ZnCr2O4 (I41/amd), neutral Li interstitial, 28-atom cell
functional: DFT-PBE
maximum displacement of a host atom from its unrelaxed position: 0.325 Å

rock-salt zirconium mononitride (Fm-3m, #225), neutral O in an interstitial position, 32-atom cell
functional: DFT-PBEsol
maximum displacement of a host atom from its unrelaxed position: 0.276 Å

Hf3Cu4Ge2 (P-62m, #189), neutral C in an interstitial position, 27-atom cell
functional: DFT (LDA)
maximum displacement of a host atom from its unrelaxed position: 0.276 Å

NaLi3S2 (Fd-3m), neutral O interstitial, 24-atom cell
functional: DFT-r2SCAN
maximum displacement of a host atom from its unrelaxed position: 0.476 Å

CdZnTe2 (R3m, #160), neutral interstitial Te, 28-atom cell
functional: DFT-r2SCAN
maximum displacement of a host atom from its unrelaxed position: 1.355 Å

RuCuAl4 (I422), neutral C interstitial, 24-atom cell
functional: DFT-PBEsol
maximum displacement of a host atom from its unrelaxed position: 0.263 Å

β-silicon nitride, neutral Li in an interstitial position, 28-atom cell
functional: DFT (LDA)
maximum displacement of a host atom from its unrelaxed position: 0.067 Å

WZ indium(III) arsenide, neutral interstitial As, 36-atom cell
functional: DFT-r2SCAN
maximum displacement of a host atom from its unrelaxed position: 1.395 Å

In2AsSb (P3m1, #156), neutral interstitial Sb, 36-atom cell
functional: DFT-PBEsol
maximum displacement of a host atom from its unrelaxed position: 0.189 Å

Ba2TiPbO6 (P4mm, #99), neutral interstitial Ti, 30-atom cell
functional: DFT-r2SCAN
maximum displacement of a host atom from its unrelaxed position: 2.892 Å

thortveitite-type magnesium pyroarsenate, neutral interstitial O, 33-atom cell
functional: DFT-r2SCAN
maximum displacement of a host atom from its unrelaxed position: 0.455 Å

barium calcium tungstate (Ba2CaWO6) (I4/m, #87), neutral O-site vacancy (6-fold site), 30-atom cell
functional: DFT-PBEsol
maximum displacement of a host atom from its unrelaxed position: 0.111 Å